r²SCAN gives rhombohedral BiNb₃P₆O₂₄ in R3, No. 146 (remark: signs depend on the cell's orientation) a piezoelectric matrix element d11 (strain-charge form) of 0.3 pC/N, a piezoelectric matrix element d14 (strain-charge form) of 1.1 pC/N, a piezoelectric matrix element d15 (strain-charge form) of 0.6 pC/N, a piezoelectric matrix element d22 (strain-charge form) of 1.6 pC/N, a piezoelectric matrix element d31 (strain-charge form) of 2.4 pC/N and a piezoelectric matrix element d33 (strain-charge form) of -1.7 pC/N.
r2SCAN+rVV10 and r2SCAN predicts that AgCdInS3 in Cm (remark: signs depend on the cell's orientation) has a piezoelectric matrix element d31 (strain-charge form) of -1.7 pC/N, a piezoelectric matrix element d32 (strain-charge form) of 5.7 pC/N, a piezoelectric matrix element d33 (strain-charge form) of -4.0 pC/N and a piezoelectric matrix element d35 (strain-charge form) of -10.9 pC/N.
r2SCAN+rVV10 and r2SCAN predicts that rhombohedral ordered Hg₀.₂Cd₀.₈S in R3m, No. 160 (remark: signs depend on the cell's orientation) has a piezoelectric matrix element d15 (strain-charge form) of -10.0 pC/N, a piezoelectric matrix element d22 (strain-charge form) of -7.7 pC/N, a piezoelectric matrix element d31 (strain-charge form) of -4.7 pC/N and a piezoelectric matrix element d33 (strain-charge form) of 9.4 pC/N.
r2SCAN+U and HSE06 gives monoclinic In₂V₂O₇ (indium vanadium oxide) in Cm, No. 8 (remark: signs depend on the cell's orientation) a piezoelectric matrix element d31 (strain-charge form) of -2.3 pC/N, a piezoelectric matrix element d32 (strain-charge form) of 0.4 pC/N, a piezoelectric matrix element d33 (strain-charge form) of 0.5 pC/N and a piezoelectric matrix element d35 (strain-charge form) of 5.1 pC/N.
r2SCAN+rVV10 and r2SCAN predicts that Ba2YGaS5 in Cmc21 (remark: signs depend on the cell's orientation) has a piezoelectric matrix element d15 (strain-charge form) of 1.3 pC/N, a piezoelectric matrix element d24 (strain-charge form) of 2.4 pC/N, a piezoelectric matrix element d31 (strain-charge form) of -0.2 pC/N, a piezoelectric matrix element d32 (strain-charge form) of 9.0 pC/N and a piezoelectric matrix element d33 (strain-charge form) of -6.9 pC/N.
r²SCAN gives monoclinic Al₂Ca₄Si₂O₁₁ in C2, No. 5 (remark: signs depend on the cell's orientation) a piezoelectric matrix element d34 (strain-charge form) of -0.6 pC/N and a piezoelectric matrix element d36 (strain-charge form) of -0.9 pC/N.
r2SCAN and HSE06 predicts that Co3VSe2S2 in Cmm2 (remark: signs depend on the cell's orientation) has a piezoelectric matrix element d15 (strain-charge form) of 2.1 pC/N, a piezoelectric matrix element d24 (strain-charge form) of 2.5 pC/N, a piezoelectric matrix element d31 (strain-charge form) of 1.2 pC/N, a piezoelectric matrix element d32 (strain-charge form) of -0.1 pC/N and a piezoelectric matrix element d33 (strain-charge form) of -0.3 pC/N.
r²SCAN predicts that orthorhombic AgTaP₄O₁₃ in P2₁2₁2₁, No. 19 (remark: signs depend on the cell's orientation) has a piezoelectric matrix element d14 (strain-charge form) of -7.4 pC/N, a piezoelectric matrix element d25 (strain-charge form) of -1.1 pC/N and a piezoelectric matrix element d36 (strain-charge form) of -3.4 pC/N.
r2SCAN+U and HSE06 gives orthorhombic Sr₂FeScO₅ (strontium iron scandium oxide) in Cmc2₁, No. 36 (remark: signs depend on the cell's orientation) a piezoelectric matrix element d15 (strain-charge form) of 7.5 pC/N, a piezoelectric matrix element d24 (strain-charge form) of -4.7 pC/N, a piezoelectric matrix element d31 (strain-charge form) of 1.5 pC/N, a piezoelectric matrix element d32 (strain-charge form) of -6.5 pC/N and a piezoelectric matrix element d33 (strain-charge form) of 5.5 pC/N.
r2SCAN+rVV10 and r2SCAN predicts that GaPSe3S in P1 (remark: signs depend on the cell's orientation) has a piezoelectric matrix element d11 (strain-charge form) of -1.8 pC/N, a piezoelectric matrix element d12 (strain-charge form) of -2.1 pC/N, a piezoelectric matrix element d13 (strain-charge form) of 1.8 pC/N, a piezoelectric matrix element d14 (strain-charge form) of -1.6 pC/N, a piezoelectric matrix element d15 (strain-charge form) of 2.1 pC/N and a piezoelectric matrix element d16 (strain-charge form) of -1.2 pC/N.
r²SCAN gives triclinic Lu₃Y₅O₁₂ (lutetium yttrium oxide) in P1, No. 1 (remark: signs depend on the cell's orientation) a piezoelectric matrix element d11 (strain-charge form) of 0.1 pC/N, a piezoelectric matrix element d12 (strain-charge form) of -0.1 pC/N, a piezoelectric matrix element d13 (strain-charge form) of 0.0 pC/N, a piezoelectric matrix element d14 (strain-charge form) of 0.0 pC/N, a piezoelectric matrix element d15 (strain-charge form) of 0.0 pC/N and a piezoelectric matrix element d16 (strain-charge form) of 0.0 pC/N.
r2SCAN+rVV10 and r2SCAN predicts that monoclinic TeSe₂ in C2, No. 5 (remark: signs depend on the cell's orientation) has a piezoelectric matrix element d14 (strain-charge form) of 38.0 pC/N, a piezoelectric matrix element d16 (strain-charge form) of 90.1 pC/N, a piezoelectric matrix element d21 (strain-charge form) of 70.9 pC/N, a piezoelectric matrix element d22 (strain-charge form) of -101 pC/N, a piezoelectric matrix element d23 (strain-charge form) of 1.5 pC/N and a piezoelectric matrix element d25 (strain-charge form) of -39.2 pC/N.
r2SCAN+U and HSE06 predicts that rhombohedral Ni₂ZrSnO₆ (nickel zirconium tin oxide) in R3, No. 146 (remark: signs depend on the cell's orientation) has a piezoelectric matrix element d11 (strain-charge form) of -0.9 pC/N, a piezoelectric matrix element d14 (strain-charge form) of -0.9 pC/N, a piezoelectric matrix element d15 (strain-charge form) of 5.1 pC/N, a piezoelectric matrix element d22 (strain-charge form) of 1.8 pC/N, a piezoelectric matrix element d31 (strain-charge form) of 0.7 pC/N and a piezoelectric matrix element d33 (strain-charge form) of -3.3 pC/N.
r2SCAN+rVV10 and r2SCAN predicts that HgZnTe2 in Pmn21 (remark: signs depend on the cell's orientation) has a piezoelectric matrix element d15 (strain-charge form) of -0.6 pC/N, a piezoelectric matrix element d24 (strain-charge form) of 3.5 pC/N, a piezoelectric matrix element d31 (strain-charge form) of -2.3 pC/N, a piezoelectric matrix element d32 (strain-charge form) of -0.3 pC/N and a piezoelectric matrix element d33 (strain-charge form) of 2.5 pC/N.
r²SCAN predicts that Sn3W(PO4)6 in R3 (remark: signs depend on the cell's orientation) has a piezoelectric matrix element d11 (strain-charge form) of -0.2 pC/N, a piezoelectric matrix element d14 (strain-charge form) of -2.0 pC/N, a piezoelectric matrix element d15 (strain-charge form) of 4.1 pC/N, a piezoelectric matrix element d22 (strain-charge form) of 0.7 pC/N, a piezoelectric matrix element d31 (strain-charge form) of 0.5 pC/N and a piezoelectric matrix element d33 (strain-charge form) of -0.5 pC/N.
r2SCAN+U gives trigonal NiBaTeO₆ in P312, No. 149 (remark: signs depend on the cell's orientation) a piezoelectric matrix element d14 (strain-charge form) of -7.5 pC/N and a piezoelectric matrix element d22 (strain-charge form) of -4.1 pC/N.
r2SCAN+rVV10 and r2SCAN predicts that triclinic Ga₂MgTe₂Se₂ in P1, No. 1 (remark: signs depend on the cell's orientation) has a piezoelectric matrix element d31 (strain-charge form) of -0.7 pC/N, a piezoelectric matrix element d32 (strain-charge form) of 0.8 pC/N, a piezoelectric matrix element d33 (strain-charge form) of 0.1 pC/N, a piezoelectric matrix element d34 (strain-charge form) of 2.1 pC/N, a piezoelectric matrix element d35 (strain-charge form) of 0.6 pC/N and a piezoelectric matrix element d36 (strain-charge form) of -6.2 pC/N.
r²SCAN gives orthorhombic PtSnS (platinum tin sulfide) in Pca2₁, No. 29 (remark: signs depend on the cell's orientation) a piezoelectric matrix element d15 (strain-charge form) of -2.9 pC/N, a piezoelectric matrix element d24 (strain-charge form) of -1.1 pC/N, a piezoelectric matrix element d31 (strain-charge form) of -1.6 pC/N, a piezoelectric matrix element d32 (strain-charge form) of 0.3 pC/N and a piezoelectric matrix element d33 (strain-charge form) of 0.7 pC/N.
r2SCAN+rVV10 and r2SCAN predicts that monoclinic MgZn₂Te₃ (magnesium zinc telluride) in Cc, No. 9 (remark: signs depend on the cell's orientation) has a piezoelectric matrix element d31 (strain-charge form) of 0.2 pC/N, a piezoelectric matrix element d32 (strain-charge form) of 0.3 pC/N, a piezoelectric matrix element d33 (strain-charge form) of -0.6 pC/N and a piezoelectric matrix element d35 (strain-charge form) of -0.1 pC/N.
r2SCAN and HSE06 gives MnAl2SeS3 in P1 (remark: signs depend on the cell's orientation) a piezoelectric matrix element d21 (strain-charge form) of -0.1 pC/N, a piezoelectric matrix element d22 (strain-charge form) of 0.0 pC/N, a piezoelectric matrix element d23 (strain-charge form) of 0.0 pC/N, a piezoelectric matrix element d24 (strain-charge form) of 0.6 pC/N, a piezoelectric matrix element d25 (strain-charge form) of 3.6 pC/N and a piezoelectric matrix element d26 (strain-charge form) of -0.3 pC/N.
r²SCAN predicts that orthorhombic NbO(PO₄) (niobium oxyphosphate) in Pna2₁, No. 33 (remark: signs depend on the cell's orientation) has a piezoelectric matrix element d15 (strain-charge form) of 0.0 pC/N, a piezoelectric matrix element d24 (strain-charge form) of -0.6 pC/N, a piezoelectric matrix element d31 (strain-charge form) of 0.8 pC/N, a piezoelectric matrix element d32 (strain-charge form) of 3.4 pC/N and a piezoelectric matrix element d33 (strain-charge form) of -1.7 pC/N.
r2SCAN+rVV10 and r2SCAN gives monoclinic ordered SnTe₀.₂₅S₀.₇₅ in Pm, No. 6 (remark: signs depend on the cell's orientation) a piezoelectric matrix element d31 (strain-charge form) of 8.2 pC/N, a piezoelectric matrix element d32 (strain-charge form) of 0.5 pC/N, a piezoelectric matrix element d33 (strain-charge form) of -18.0 pC/N and a piezoelectric matrix element d35 (strain-charge form) of 12.8 pC/N.
r²SCAN gives tetragonal ordered Ge₀.₅Si₀.₅S₂ in I-4, No. 82 (remark: signs depend on the cell's orientation) a piezoelectric matrix element d14 (strain-charge form) of 0.3 pC/N, a piezoelectric matrix element d15 (strain-charge form) of 0.2 pC/N, a piezoelectric matrix element d31 (strain-charge form) of -0.2 pC/N and a piezoelectric matrix element d36 (strain-charge form) of 10.3 pC/N.
r²SCAN predicts that CaAl2Si2O8 in P21 (remark: signs depend on the cell's orientation) has a piezoelectric matrix element d14 (strain-charge form) of 0.8 pC/N, a piezoelectric matrix element d16 (strain-charge form) of -1.9 pC/N, a piezoelectric matrix element d21 (strain-charge form) of -4.2 pC/N, a piezoelectric matrix element d22 (strain-charge form) of 3.3 pC/N, a piezoelectric matrix element d23 (strain-charge form) of 0.1 pC/N and a piezoelectric matrix element d25 (strain-charge form) of 0.0 pC/N.
r²SCAN predicts that monoclinic CdNa₂Ge₂S₆ in Cc, No. 9 (remark: signs depend on the cell's orientation) has a piezoelectric matrix element d31 (strain-charge form) of 5.9 pC/N, a piezoelectric matrix element d32 (strain-charge form) of -5.3 pC/N, a piezoelectric matrix element d33 (strain-charge form) of 0.6 pC/N and a piezoelectric matrix element d35 (strain-charge form) of 27.1 pC/N.
r²SCAN gives Cu3PS4 in Pmn21 (remark: signs depend on the cell's orientation) a piezoelectric matrix element d15 (strain-charge form) of -0.3 pC/N, a piezoelectric matrix element d24 (strain-charge form) of 1.4 pC/N, a piezoelectric matrix element d31 (strain-charge form) of 0.9 pC/N, a piezoelectric matrix element d32 (strain-charge form) of 1.1 pC/N and a piezoelectric matrix element d33 (strain-charge form) of -1.9 pC/N.
r2SCAN+rVV10 and r2SCAN gives hexagonal ordered W₀.₇₅Mo₀.₂₅S₂ in P-6m2, No. 187 (remark: signs depend on the cell's orientation) a piezoelectric matrix element d22 (strain-charge form) of -0.2 pC/N.
r²SCAN predicts that monoclinic CaLaAl₃O₇ (calcium lanthanum aluminum oxide) in P2₁, No. 4 (remark: signs depend on the cell's orientation) has a piezoelectric matrix element d34 (strain-charge form) of 0.7 pC/N and a piezoelectric matrix element d36 (strain-charge form) of -20.8 pC/N.
r²SCAN gives triclinic BaPdI₄O₁₂ in P1, No. 1 (remark: signs depend on the cell's orientation) a piezoelectric matrix element d31 (strain-charge form) of 1.8 pC/N, a piezoelectric matrix element d32 (strain-charge form) of 2.6 pC/N, a piezoelectric matrix element d33 (strain-charge form) of 24.2 pC/N, a piezoelectric matrix element d34 (strain-charge form) of -18.3 pC/N, a piezoelectric matrix element d35 (strain-charge form) of -51.2 pC/N and a piezoelectric matrix element d36 (strain-charge form) of 7.9 pC/N.
r²SCAN predicts that triclinic Lu₃Y₁₃O₂₄ (lutetium yttrium oxide) in P1, No. 1 (remark: signs depend on the cell's orientation) has a piezoelectric matrix element d21 (strain-charge form) of 0.0 pC/N, a piezoelectric matrix element d22 (strain-charge form) of -0.1 pC/N, a piezoelectric matrix element d23 (strain-charge form) of 0.1 pC/N, a piezoelectric matrix element d24 (strain-charge form) of 0.1 pC/N, a piezoelectric matrix element d25 (strain-charge form) of 0.1 pC/N and a piezoelectric matrix element d26 (strain-charge form) of 0.1 pC/N.
r²SCAN gives tetragonal ZrTi₂Pt₄Sb₄ (zirconium titanium platinum antimonide) in I-42m, No. 121 (remark: signs depend on the cell's orientation) a piezoelectric matrix element d14 (strain-charge form) of -3.7 pC/N and a piezoelectric matrix element d36 (strain-charge form) of -2.5 pC/N.
r2SCAN+U and HSE06 predicts that triclinic FeNi₂GeO₆ in P1, No. 1 (remark: signs depend on the cell's orientation) has a piezoelectric matrix element d31 (strain-charge form) of 0.2 pC/N, a piezoelectric matrix element d32 (strain-charge form) of 1.0 pC/N, a piezoelectric matrix element d33 (strain-charge form) of 0.4 pC/N, a piezoelectric matrix element d34 (strain-charge form) of -3.4 pC/N, a piezoelectric matrix element d35 (strain-charge form) of 1.1 pC/N and a piezoelectric matrix element d36 (strain-charge form) of -0.9 pC/N.